Calculated properties

* D019 Fe<sub>3</sub>Ge [No. 194], Mn at the Fe position (Mn<sub>Fe</sub>), substituted fraction x = 1/18: PBEsol lattice constant a 5.061 Å, lattice constant c 4.136 Å, mean distance from the doped site to its 12 nearest neighbours 2.530 Å, change in volume per atom 0.021 %